| crystal | space group | case | functional | remark | formation energy [eV] |
|---|---|---|---|---|---|
| Sr2Cu2SSeF2 | P4mm | neutral F vacancy, 32-atom cell, from the pure elements | HSE06 | doubtful: it includes the strain energy of another functional's geometry | 6.59 |